Q: What does r2SCAN+rVV10 give for tetragonal Cd4TeSeS2 [#121]?
A: The bulk modulus B is 55 GPa.